ordered Ge0.75Si0.25O2 (space group C2/m) was studied in SevenNet-l3i5 (machine-learned potential), where its formation energy per atom equals -1.85 eV atom⁻¹.

Within DFT-PBEsol, Si2N2O (space group Cmc21) (+1% uniaxial strain along [001]) is found to have a longest O–neighbour distance in the first coordination sphere of 1.633 Å and a mean transverse normal strain of -0.112 %.

Within TPSS, Cs3MnBr5 (space group I4/mcm) is found to have a net spin moment of 0.56 μB/atom.

Within PBE+U, Na3Mn2O4 (space group Fddd) is found to have an a of 5.923 Å, a unit-cell parameter b of 11.26 Å and a lattice parameter c of 15.69 Å.